Computed values

transition-state theory on HSE06-D3(BJ)//r2SCAN+rVV10 with a CCSD(T) cluster correction run on Cl-covered Si(110), reaction H(g) + Cl* → HCl(g) (abstraction by a radical) at a surface Si atom, 1.25 nm² cell (remark: r2SCAN+rVV10 missed its lab check on barriers; includes the strain of a crowded layer) finished: log10 of the rate of crossing the barrier in s⁻¹ (from the gas at 1 Torr, per free site, 400 °C) = 2.5, log10 of the rate of crossing the barrier in s⁻¹ (from the gas at 1 Torr, per free site, 600 °C) = 3.3, log10 of the rate of crossing the barrier in s⁻¹ (from the gas at 1 Torr, per free site, 800 °C) = 3.8, log10 of the rate of crossing the barrier in s⁻¹ (from the gas at 1 Torr, per free site, 1000 °C) = 4.2
transition-state theory on HSE06-D3(BJ)//r2SCAN+rVV10 with a ωB97M-V cluster correction run on a-SiO2 with 4.1 surface OH sites per nm², etch step (*O)2SiF2 + PF3(g) → (*O)SiF3 + *OPF2 (PF3 breaking the Si-O back bond; once the site has reacted with 1 HF), fourfold-coordinated Si, initially 1.57/1.58 Å from its F neighbors and 1.60/1.61 Å from its O neighbors, 1.61 Å bond dissociates, 1.45 nm² simulation cell (remark: r2SCAN+rVV10 missed its lab check on barriers; one patch of a glass that a learned potential made; one site of one small amorphous model; the surface is metastable, as it has a lower form) finished: log10 of the rate of crossing the barrier in s⁻¹ (from the gas at 1 Torr, per free site, 25 °C) = -26.3, log10 of the rate of crossing the barrier in s⁻¹ (from the gas at 1 Torr, per free site, 250 °C) = -14.7, log10 of the rate of crossing the barrier in s⁻¹ (from the gas at 1 Torr, per free site, 600 °C) = -8.3, log10 of the rate constant of crossing the barrier in s⁻¹ (from the adsorbed state, 25 °C) = -24.5, log10 of the rate constant of crossing the barrier in s⁻¹ (from the adsorbed state, 250 °C) = -9.2, log10 of the rate constant of crossing the barrier in s⁻¹ (from the adsorbed state, 600 °C) = -1.0
transition-state theory on r2SCAN+rVV10 run on amorphous Si3N4 surface bearing 4.3 fluorine atoms and 4.3 NH groups per square nanometer, etch step (*N)3SiF + HF(g) → (*N)2SiF2 + *NH (HF breaking the Si-N back bond), site: Si, initial bonds: F 1.58 Å, N 1.73 Å, N 1.77 Å, N 1.80 Å, bond broken: 1.80 Å, cell area: 1.16 nm² (remark: this method missed its lab check on barriers; its edge-sharing tetrahedra may be unusually reactive; one patch of a glass that a learned potential made; one site of one small amorphous model; the surface is metastable, as it has a lower form) finished: log10 of the rate of crossing the barrier in s⁻¹ (from the gas at 1 Torr, per free site, 25 °C) = -5.2, log10 of the rate of crossing the barrier in s⁻¹ (from the gas at 1 Torr, per free site, 250 °C) = -2.0, log10 of the rate of crossing the barrier in s⁻¹ (from the gas at 1 Torr, per free site, 600 °C) = -0.2, log10 of the rate constant of crossing the barrier in s⁻¹ (from the adsorbed state, 25 °C) = -3.4, log10 of the rate constant of crossing the barrier in s⁻¹ (from the adsorbed state, 250 °C) = 3.1, log10 of the rate constant of crossing the barrier in s⁻¹ (from the adsorbed state, 600 °C) = 6.6
transition-state theory on HSE06-D3(BJ)//r2SCAN+rVV10 run on Si(001)-(2×1):Cl, reaction Si2H6(g) + Cl* → SiH3* + SiH3Cl(g) (exchange with a surface group; the two bonds swap partners) at a surface Ge atom next to Si, A = 2.36 nm² per surface cell (remark: not checked against measurements) finished: log10 of the rate of crossing the barrier in s⁻¹ (from the gas at 1 Torr, per free site, 400 °C) = -12.7, log10 of the rate of crossing the barrier in s⁻¹ (from the gas at 1 Torr, per free site, 600 °C) = -9.4, log10 of the rate of crossing the barrier in s⁻¹ (from the gas at 1 Torr, per free site, 800 °C) = -7.3, log10 of the rate of crossing the barrier in s⁻¹ (from the gas at 1 Torr, per free site, 1000 °C) = -5.9, log10 of the rate constant of crossing the barrier in s⁻¹ (from the adsorbed state, 400 °C) = -4.9, log10 of the rate constant of crossing the barrier in s⁻¹ (from the adsorbed state, 600 °C) = -1.3
transition-state theory on HSE06-D3(BJ)//r2SCAN+rVV10 run on clean Ge(001)-2×1 at an in-plane strain of +1.5%, reaction AsH3(g) → AsH2* + H* (dissociative adsorption) at the two atoms of one dimer (bare Ge and bare Ge), A = 2.64 nm² per surface cell (remark: r2SCAN+rVV10 missed its lab check on barriers) finished: log10 of the rate of crossing the barrier in s⁻¹ (from the gas at 1 Torr, per free site, 300 °C) = 3.8, log10 of the rate of crossing the barrier in s⁻¹ (from the gas at 1 Torr, per free site, 400 °C) = 3.6, log10 of the rate of crossing the barrier in s⁻¹ (from the gas at 1 Torr, per free site, 500 °C) = 3.4, log10 of the rate constant of crossing the barrier in s⁻¹ (from the adsorbed state, 300 °C) = 6.4, log10 of the rate constant of crossing the barrier in s⁻¹ (from the adsorbed state, 400 °C) = 7.3, log10 of the rate constant of crossing the barrier in s⁻¹ (from the adsorbed state, 500 °C) = 8.0
transition-state theory on RPBE//r2SCAN+rVV10 run on anatase TiO2(001) ALD starting surface with 4.7 terminal hydroxyls (OH) per nm², reaction (O)2TiCl2* + H2O → (O)2TiCl(OH)* + HCl (co-reactant's ligand exchange; following O-H* + TiCl4 → O-TiCl3* + HCl and then O-H* + O-TiCl3* → (O)2TiCl2* + HCl; the grafted Ti is bonded to two O of the surface), A = 1.28 nm² per surface cell (remark: r2SCAN+rVV10 missed its lab check on barriers; the products lie above the transition state) finished: log10 of the rate of crossing the barrier in s⁻¹ (from the gas at 1 Torr, per free site, 100 °C) = -1.7, log10 of the rate of crossing the barrier in s⁻¹ (from the gas at 1 Torr, per free site, 200 °C) = -1.1, log10 of the rate of crossing the barrier in s⁻¹ (from the gas at 1 Torr, per free site, 300 °C) = -0.7, log10 of the rate of crossing the barrier in s⁻¹ (from the gas at 1 Torr, per free site, 400 °C) = -0.4
transition-state theory on ωB97M-V//r2SCAN+rVV10 run on OH-covered a-InGaZnO4 with 6.9 OH nm⁻², reaction O-ZrCl3* + H2O → O-ZrCl2(OH)* + HCl (co-reactant's ligand exchange; following O-H* + ZrCl4 → O-ZrCl3* + HCl; the grafted Zr is bonded to one O and one OH of the surface), A = 1.16 nm² per surface cell (remark: r2SCAN+rVV10 missed its lab check on barriers; a higher saddle may lie on the way; one patch of a glass that a learned potential made; other bonds change too; the products lie above the transition state; the reference surface relaxed to a lower form) finished: log10 of the rate of crossing the barrier in s⁻¹ (from the gas at 1 Torr, per free site, 200 °C) = 1.3, log10 of the rate of crossing the barrier in s⁻¹ (from the gas at 1 Torr, per free site, 300 °C) = 1.7, log10 of the rate of crossing the barrier in s⁻¹ (from the gas at 1 Torr, per free site, 400 °C) = 2.0, log10 of the rate constant of crossing the barrier in s⁻¹ (from the adsorbed state, 100 °C) = 0.8, log10 of the rate constant of crossing the barrier in s⁻¹ (from the adsorbed state, 200 °C) = 3.5, log10 of the rate constant of crossing the barrier in s⁻¹ (from the adsorbed state, 300 °C) = 5.3
transition-state theory on RPBE//r2SCAN+rVV10 run on step-and-terrace 4H-SiC(0001) surface, H-covered, with a step height of one bilayer, reaction SiCl2(g) + H* → SiHCl2* (insertion in a surface bond) at a surface C atom at a step's edge, A = 2.62 nm² per surface cell (remark: not checked against measurements) finished: log10 of the rate of crossing the barrier in s⁻¹ (from the gas at 1 Torr, per free site, 1100 °C) = -7.0, log10 of the rate of crossing the barrier in s⁻¹ (from the gas at 1 Torr, per free site, 1350 °C) = -5.5, log10 of the rate of crossing the barrier in s⁻¹ (from the gas at 1 Torr, per free site, 1600 °C) = -4.4